Computed values

Compound	Space group	Case	Method	Remark	Result
Cr3N	P6_322	-4.5% biaxial strain in the (0001) plane	HSE12s	without LO-TO splitting	top zone-centre optical mode 738 cm^-1
In3AuBi4	I-42m	on the lattice of In3AuSb4	rev-vdW-DF2	-	electronic density of states near the Fermi level (within about 0.2 eV) 0.466 states/eV per atom
Hf2C	P-3m1	-	r²SCAN	-	lowest ω_opt(Γ) (< 0 if imaginary) 128.6 cm^-1
FeMn3Ni2	P4/mmm	+3% biaxial strain in the (110) plane, other dimensions held	vdW-DF-cx	doubtful: the cells may be in different spin or electronic states, so their differences needn't come from the stated change	electronic density of states near the Fermi level (within about 0.2 eV) 0.963 states/eV per atom; spin polarisation near the Fermi level -22.64 %; max. atomic spin moment m_s 3.474 Bohr magnetons
AuPS2	Pm	+2% biaxial strain in the (100) plane	DD-r2SCANH	-	computed energy band gap 1.67 eV
C3N6Sc2	C2/m	-	GGA-PBEsol	-	lowest ω_opt(Γ) (< 0 if imaginary) 157.0 cm^-1; relative permittivity ε_r (electronic contribution, averaged over directions) 5.875; orientation-averaged phonon thermal conductivity at 300 K 10.29 W/(m K); Tr(κ_L)/3 at 300 K with zero isotopic mass variance 10.29 W/(m K); orientationally averaged refractive index in the long-wavelength limit 2.424
Ba3O9Sc2Zr	P-3m1	+1.5% biaxial strain in the (11-20) plane	r²SCAN	-	lattice parameter a 5.972 Å; c-axis lattice parameter 7.374 Å; ρ 5.448 g/cm³; nearest-neighbor distance averaged over all atoms 2.266 Å; min. Sc–1NN distance 2.099 Å; maximum first-shell Sc–neighbour separation r_max 2.141 Å
MgHfF6	Fm-3m	-	SevenNet-l3i5 (machine-learned potential)	-	bulk modulus 80 GPa
Cd6HfO8	Fm-3m	on the lattice of Ca6HfO8	GGA-PBEsol	-	lowest ω_opt(Γ) (< 0 if imaginary) 47.50 cm^-1
Cd2Hg3S3Se2	Imm2	-	r²SCAN	-	lowest ω_opt(Γ) (< 0 if imaginary) 18.80 cm^-1
In2MgSr	Fm-3m	-	SOGGA11	-	lowest ω_opt(Γ) (< 0 if imaginary) 59.84 cm^-1
Rb2K2SeS	Pmn21	-	GGA-PBEsol	-	m_e* 0.28 m_0